With r2SCAN, we obtain for triclinic CaAg2ZnF8 (P-1, #2) a me* of 12.00 m_0.
Calculations on Rh2O3(II)-type Fe2O3 with r²SCAN+U yield a me* of 6.40 m_0.